Computed values

Calculations on the YScInN₃(010) surface [Pmmn] (t_film = 9.4 Å) with SCAN+rVV10 yield a computed band gap of 1.59 eV.
Calculations on a substitutional gold impurity at the platinum site (Au_Pt) in A15 Mo₃Pt [Pm-3n] (1 out of 8) with MACE-MPA-0 (machine-learned potential) yield a substitution energy of 1.21 eV.
With PET-OMat-S (machine-learned potential), we obtain for Al substituting for Zn (site 2 of 3) in CaSc2Zn9 [C2/m] (1 in 27) a substitution energy of 0.01 eV.
With DFT-HSE06, we obtain for the Fe₂Co₃Ga(10-10) surface [P-3m1] (t_film = 6.9 Å) (remark: doubtful) a spin polarisation near the Fermi level of 28.21 %.
Calculations on FeIr₈ [I4/mmm] with DFT-HSE06 yield a net magnetic moment of 0.18 μB/atom.
With WC, we obtain for the Ba₂PtPdGa₆(11-20) surface [R-3m] (t_film = 6.5 Å) (remark: doubtful: it includes the strain energy of another functional's geometry) a surface energy of 0.90 J/m2.
Calculations on ZrIr₂In [I4/mmm] with HSE12s+SOC yield a density of states within about 0.2 eV of the Fermi level of 0.210 states/eV per atom and a mean Fermi velocity of 9.321 10⁵ m/s.
With HSE06+D3, we obtain for a sheet of LiH₂N [C2/c] (3 layers thick) a cleavage energy of 0.27 J/m2.
Calculations on a (010) film of Ga₃Al₂NP₄ (thickness: approx. 8 Å, indexing: ordered cell, substitution: As for outermost P) with DFT-r2SCAN yield an electron affinity of 3.89 eV.
Calculations on the VGe₂(100) surface [I4/mmm] (t_film = 4.9 Å) with WC yield a density of states within about 0.2 eV of the Fermi level of 0.790 states/eV per atom.
With MACE-MPA-0+D3(BJ) (machine-learned potential), we obtain for Hg₂SnGeAs₃P [P1] a bulk modulus of 50 GPa.
With r²SCAN-L, we obtain for AgInSn [F-43m] a formation energy of 0.04 eV/atom.